r²SCAN predicts that monoclinic La₆NiAu₂ [P2₁/c] has a formation energy of -0.45 eV per atom.
r²SCAN gives monoclinic Sr₂YHfO₆ [P2₁/c] a formation energy of -3.30 eV per atom.
r²SCAN predicts that hexagonal Au₂Zn₃Sn₂ [P6₃/mmc] has a formation energy of -0.09 eV per atom.
r²SCAN+rVV10 gives monoclinic CuPuGeTe₃ [P2₁/m] a formation energy of -0.59 eV per atom.